DFT results

Formula; Symmetry; Case; Theory; Result
β-N4Si3; -; substitutional Y impurity at the Si site (Y_Si), q = 0, S = 1/2, approximate Cs symmetry; HSE06 hybrid DFT; "integrated spin density summed over all N sites 1.00 electrons; integrated spin density summed over all Si sites 0.00 electrons; integrated spin density summed over all Y sites -0.01 electrons"
N2OSi2; Cmc21, orthorhombic; O-vacancy pair (O_N–V_Si), q = 0, S = 1/2, approximately C1 symmetry; HSE06 hybrid DFT; "integrated spin density summed over all N sites 0.90 electrons; integrated spin density summed over all O sites 0.06 electrons; integrated spin density summed over all Si sites 0.04 electrons"